With PBE, we obtain for tetragonal CNNi2 (space group No. 123) a bulk modulus of 250 GPa. With GFN1-xTB (tight binding), we obtain for Co3PtSi4 (space group R3) a bulk modulus of 147 GPa. Calculations on YGaAl2N4 (space group P-42m) (on the lattice of ScGaAl2N4) with PBEsol yield a bulk modulus of 213 GPa. With PET-OMat-S (machine-learned potential), we obtain for rhombohedral BiPt2SbY2 (space group No. 160) a bulk modulus of 94 GPa.